| compound | system | method | remark | result |
|---|---|---|---|---|
| Si substituting for Co at the coincidence interface of B20 CoSi(001) with Ti-terminated TiN(111) | substituting on the most compressed Co site, one antisite atom per 1.15 nm², matched at 6:15 surface cells, rotated by 0°, TiN strained by 1.5% and -2.4% | r²SCAN | not checked against measurements; an idealized interface, with no sites tried inside the TiN; r2SCAN probably overstates its magnetism; the host has moments that may be an artifact; the interface was relaxed in a higher electronic state | E_seg vs. substitutional solute in bulk CoSi (E_seg < 0: segregation favored) -0.19 eV |
| Mn substituting Si at the coincidence heterointerface of B20-structure CoSi(001) with O-terminated α-quartz SiO₂(0001) | interfacial solute density of one atom per 1.54 nm², 8:7 surface cells in coincidence at 0°, SiO₂ side strained by 2.9% and 1.8% | GGA-PBEsol | not checked against measurements; an idealized interface, with no sites tried inside the SiO2; the partner has distorted; the host has moments that may be an artifact; the interface was relaxed in a higher electronic state | E_seg,min (from a substitutional site in bulk CoSi, negative if bound) -0.60 eV |
| C replacing Si at the coincidence-site interface joining the (001) face of B20 CoSi to the (110) face of body-centred cubic Ta | on the Si site 0.3 Å from the interface, 1 solute atom per 1.15 nm², 6:15 surface cell match, 1° rotation, Ta strained by 2.7% and -3.2% | r²SCAN | not checked against measurements; an idealized interface, with no sites tried inside the Ta; r2SCAN probably overstates its magnetism; a lower structure may exist; a lower, rearranged form isn't counted; may not be fully relaxed; the host has moments that may be an artifact; the interface was relaxed in a higher electronic state; the solute relaxes over 1 Å off that site | E_seg vs. substitutional solute in bulk CoSi (E_seg < 0: segregation favored) -2.18 eV |